Within HSE06 with spin-orbit coupling, TeSe2 [P-3m1] is found to have a momentum-space separation Δk of the Weyl nodes nearest the Fermi energy from HSE06 of 0.00 Å⁻¹ and a log10 of the conduction electron concentration in cm⁻³ at 300 K (HSE06) of 17.0. NaCdAs [P4/nmm] was studied in HSE06 with spin-orbit coupling, where its momentum-space separation Δk of the Weyl nodes nearest the Fermi energy from HSE06 equals 0.00 Å⁻¹ and its log10 of the conduction electron concentration in cm⁻³ at 300 K (HSE06) equals 15.3. Within HSE06 with spin-orbit coupling, AgAs3 [I-42d] is found to have a momentum-space separation Δk of the Weyl nodes nearest the Fermi energy from HSE06 of 0.00 Å⁻¹ and a log10 of the conduction electron concentration in cm⁻³ at 300 K (HSE06) of 17.9.